Computed values

crystal  symmetry  theory  computed E_gap [eV]
CsHgSbTe3  Cmc21  HSE06 hybrid DFT  0.73